compound; space group; functional; wavenumber of the lowest-lying q = 0 optical phonon computed with an ML potential (negative for an unstable mode) [cm^-1]; highest Γ-point phonon frequency without LO-TO splitting (machine-learning potential) [cm^-1]; MLIP-predicted frequency of the softest cell-doubling mode (negative for an unstable mode) [cm^-1]; frequency of the most unstable phonon mode with a machine-learned interatomic potential (negative, or 0 if all modes are stable) [cm^-1]; phonon ω_max (MLIP) [cm^-1]; average phonon frequency from a machine-learning interatomic potential [cm^-1]
LaPtSi; I4₁md, no. 109; PET-MAD, harmonic, on a structure that the potential relaxed and DFT didn't; 59; 298; 36; 0; 299; 133